Computed values

With PET-OMat-S (machine-learned potential), we obtain for Zn substituting for Cu in Ni3CuAl6 (P3m1) (1 in 4) a ΔE_sub of 0.6 eV.
Calculations on a trigonal B4P3As(11-20) slab (#156) (8.1 Å thick) with optPBE-vdW yield a VBM depth below vacuum of 5.7 eV.
Calculations on tetragonal InHf5 (#123) with r2SCAN yield a DOS within ~0.4 eV of EF of 0.986 states/eV per atom.
With r2SCAN, we obtain for BaTiAsPO8 (P3) (remark: doubtful) an effective mass of electrons of 4.22 m₀.
With N12-SX, we obtain for hexagonal ZnMgSSe (#186) a calculated bandgap energy of 3.2 eV.
Calculations on an orthorhombic GaInSSe(100) slab (#31) (5.8 Å thick) with HISS yield a calculated lowest direct bandgap of 1.446 eV.
Calculations on monoclinic V2SrO5 (#11) with r2SCAN yield an a-axis lattice constant of 5.124 Å, a b of 3.705 Å and a unit-cell edge length c of 11.20 Å.
With SCAN+rVV10, we obtain for Si substituting for Al (site 1 of 4) in SrLa3Al8 (P3m1) (1 in 24) a DOS within ~0.4 eV of EF of 0.558 states/eV per atom.
Calculations on Zr substituting for Nb in Nb6RhAu (Pm-3) (1 in 24) with HSE06 yield a DOS within ~0.4 eV of EF of 0.700 states/eV per atom.
Calculations on a monoclinic AlAuMgCa(100) slab (#12) (10.3 Å thick) with r2SCAN yield a specific surface energy of 0.7 J/m².
Calculations on a (010) film of MnIr2Te6 (≈8-Å-thick layer with the outermost Ir substituted by Nb, indices in the ordered crystal's lattice basis) with r2SCAN yield a net magnetization of 0.5 Bohr magnetons per atom.
With TASK, we obtain for TaVSi (Pnma) a DOS within ~0.4 eV of EF of 0.369 states/eV per atom.